First-principles data

monoclinic Hf₂ZrSnSe₄S₄ (space group C2/m) | rVV10 | formation energy from the elements -1.17 eV atom⁻¹